Ti-Ru-Al compound TiRuAl2 [Fm-3m] by PBEsol+DMFT → computed band gap 0.00 eV
CsRb2Na3P2 (cesium rubidium sodium phosphide) [R-3m] by DFT-HSE06 → computed band gap 0.81 eV
Cu3In2FeS6 [C2] by DFT (LDA) (remark: not the ground state) → computed band gap 0.00 eV
V3S2 (vanadium sulfide) [I4/mmm], on the lattice of Ta3S2 by DFT-PBEsol → computed band gap 0.00 eV
Mg2CdHgSe4 (magnesium cadmium mercury selenide) [Pm], +1% biaxial strain in the (100) plane by DFT-HSE06 → computed band gap 1.74 eV
Ba3P2 (barium phosphide) [P-3m1] by DFT-HSE06 → computed band gap 0.93 eV
Mn-Ru-Pd-Al compound MnRuPdAl [F-43m], on the lattice of MnRuNiAl by r2SCAN+SOC → computed band gap 0.00 eV
Ba3SrMg2P4 [Cm] by GW (G0W0 from HSE06) → computed band gap 1.85 eV